Calculations on a 1T-CrTe₂(0001) slab with r2SCAN+rVV10 yield a WF of 5.57 eV.
Calculations on the (10-11) surface of Ta4Rh3 [P6/mmm] with r²SCAN yield a WF of 3.89 eV.
Calculations on a ScHf₃N(010) slab [No. 31] with r²SCAN yield a WF of 3.43 eV.
Calculations on a NaLa₇Zr₆N₁₄(10-11) slab [No. 148] with r²SCAN yield a WF of 2.11 eV.
With r²SCAN, we obtain for the (001) surface of Sc5As2S [Pnma] a WF of 3.24 eV.
With r²SCAN, we obtain for the (0001) surface of Mg2VB5 [R-3m] a WF of 4.39 eV.
With r2SCAN+rVV10, we obtain for a BaSnSb₂(110) slab [No. 140] a WF of 2.47 eV.
Calculations on a Hf₄SiN₂(110) slab [No. 63] with r²SCAN yield a WF of 2.99 eV.
With GGA-PBEsol, we obtain for the (112) surface of Ba4SrGe3 [I4/mcm] a WF of 2.04 eV.
With r²SCAN, we obtain for the (11-20) surface of KPt4Cu [P-6m2] a WF of 4.13 eV.
With r²SCAN, we obtain for a Fe₄Al₃(001) slab [No. 139] a WF of 3.89 eV.
With r²SCAN, we obtain for a La₆AgSb₅(151) slab [No. 63] a WF of 3.38 eV.
Calculations on a Hf₂Ni(310) slab [No. 140] (no spin) with r²SCAN yield a WF of 3.76 eV.
Calculations on a Pt₅Cu₂Si(201) slab [No. 55] with r²SCAN yield a WF of 5.34 eV.
Calculations on an Ag₃CuS₃(011) slab [No. 11] with r²SCAN yield a WF of 5.43 eV.
With r²SCAN, we obtain for a Re₃RuO(0001) slab [No. 164] a WF of 6.83 eV.
With r²SCAN, we obtain for the (0001) surface of Zr3Sb2N2 [R-3m] a WF of 4.66 eV.
With r²SCAN, we obtain for an Au₂Zn(0001) slab [No. 164] a WF of 4.71 eV.
With r²SCAN, we obtain for a Ti₂Be₃Ga(11-20) slab [No. 194] a WF of 4.71 eV.
With r²SCAN, we obtain for a MgZn2-type HfAl₂(10-10) slab a WF of 3.93 eV.
With r²SCAN, we obtain for a TiSi(114) slab [No. 141] a WF of 4.05 eV.
Calculations on the (001) surface of TiV5W3Ag [P4/nmm] with r²SCAN yield a WF of 4.15 eV.
With r²SCAN, we obtain for a Pt₂CoAl(221) slab [No. 123] a WF of 4.62 eV.
With GGA-PBEsol, we obtain for a Ba₃ScRuAsO₄(001) slab [No. 129] a WF of 1.24 eV.
Calculations on a BaAlC(01-12) slab [No. 166] with r2SCAN+rVV10 yield a WF of 2.76 eV.
With r²SCAN, we obtain for a PdPt₅(131) slab [No. 65] a WF of 5.62 eV.
Calculations on the (10-11) surface of Pr3Sm2Ge3 [P63/mcm] with GGA-PBEsol yield a WF of 2.91 eV.
Calculations on a Hf₁₀Ga₇(20-21) slab [No. 162] with r²SCAN yield a WF of 3.94 eV.
Calculations on a Ru₂AlSi₂(110) slab [No. 123] with r²SCAN yield a WF of 4.79 eV.
Calculations on a LiSc₃S₄(01-18) slab [No. 166] with r²SCAN yield a WF of 3.11 eV.
Calculations on a ZrSi(001) slab [No. 141] with r²SCAN yield a WF of 3.16 eV.
With r²SCAN, we obtain for a Hf₄Ti₁₀N₁₅(001) slab [No. 85] a WF of 2.44 eV.